α-K2Hg3Sn2S8; r2SCAN+rVV10; mean Bader charge (K) 0.84 e; mean Bader charge (Hg) 0.57 e; mean Bader charge (Sn) 1.60 e; mean Bader charge (S) -0.82 e
intermetallic Ca2MgAg4Al3 (P-4m2); r²SCAN; mean Bader charge (Ca) 1.42 e; mean Bader charge (Mg) 1.45 e; mean Bader charge (Ag) -1.69 e; mean Bader charge (Al) 0.82 e
magnesium iridium palladium silicide (Mg2Ir3PdSi4) (P-4m2); r²SCAN; mean Bader charge (Mg) 1.65 e; mean Bader charge (Ir) -2.43 e; mean Bader charge (Pd) -0.76 e; mean Bader charge (Si) 1.19 e
epsilon-Cu15Si4; r²SCAN; mean Bader charge (Cu) -0.01 e; mean Bader charge (Si) 0.03 e
intermetallic Nb12MnAl3 (Pmmm); r²SCAN; mean Bader charge (Nb) 0.12 e; mean Bader charge (Mn) -0.59 e; mean Bader charge (Al) -0.28 e
Ag2MnP2S6 (C2/c); r2SCAN+rVV10; mean Bader charge (Ag) 0.43 e; mean Bader charge (Mn) 1.28 e; mean Bader charge (P) 1.24 e; mean Bader charge (S) -0.77 e
lanthanum rhodium chloride (La6RhCl11) (C2/m); r2SCAN+rVV10; mean Bader charge (La) 1.77 e; mean Bader charge (Rh) -2.21 e; mean Bader charge (Cl) -0.76 e
intermetallic Th7Fe3 (P63mc); r²SCAN; mean Bader charge (Th) 0.60 e; mean Bader charge (Fe) -1.41 e
barium iron platinum oxide (Ba2FePtO6) (R-3m); r2SCAN+U; mean Bader charge (Ba) 1.62 e; mean Bader charge (Fe) 1.87 e; mean Bader charge (Pt) 1.73 e; mean Bader charge (O) -1.14 e
intermetallic Ba2AuGa2 (C2/c); r²SCAN; mean Bader charge (Ba) 1.14 e; mean Bader charge (Au) -1.32 e; mean Bader charge (Ga) -0.48 e
intermetallic Mg8NiPt2 (C2/m); r²SCAN; mean Bader charge (Mg) 1.47 e; mean Bader charge (Ni) -3.86 e; mean Bader charge (Pt) -3.93 e
(O2)Pd2(HF)2(HF2)F8 (P-1); r2SCAN+rVV10; mean Bader charge (Pd) 1.90 e; mean Bader charge (O) 0.29 e; mean Bader charge (H) 0.75 e; mean Bader charge (F) -0.55 e